Simulation summary

| crystal | system | method | bond length from Cu to the ligand's carboxyl O [Å] | bond length from Cu to the ligand's amine N [Å] | shortest bond length from Cu to water [Å] | longest bond length from Cu to water [Å] |
|---|---|---|---|---|---|---|
| aqueous [Cu(C5H8NO2)(H2O)4]⁺ | octahedral, doublet, ligand bound by 1 amine N and 1 carboxyl O; ligand, in any protonation state: L-prolinate | B3LYP-D4/C-PCM with no outer waters | 1.955 | 2.009 | 2.059 | 2.450 |